Computed values

Crystal & Space group & Theory & Remark & Maximum zone-center phonon frequency (no LO-TO splitting) [cm^-1] \\
\hline
BiLiO4Pd2 & P4/nmm, #129 & r2SCAN meta-GGA & without LO-TO splitting & 585 \\